The reaction O-H* + Ru(cymene)(chd) → O-Ru(cymene)(chd·H)* (Ru(cymene)(chd) = (1,3-cyclohexadiene)(p-cymene)ruthenium) at a full inhibitor layer of (dimethylamino)trimethylsilane (bound by SiMe3(NMe2) + H* → SiC3H9* + C2H7N; 2.8 per nm²), less one molecule per cell, on amorphous SiO2 with 4.1 OH per nm² (1.45 nm² cell, gas at 10 Pa) was studied in transition-state theory on rev-vdW-DF2//r2SCAN+rVV10 (remark: not checked against measurements; an unconfirmed saddle; one patch of a glass that a learned potential made; the product can fall back, so it assumes a further step that takes 1 s; the slab has a lower form; with estimated vibrations), where its log10 of the net rate per site in s⁻¹ at 150 °C, ignoring competing reactions equals -19.9, its log10 of the net rate per site in s⁻¹ at 250 °C, ignoring competing reactions equals -19.2 and its log10 of the net rate per site in s⁻¹ at 350 °C, ignoring competing reactions equals -18.8.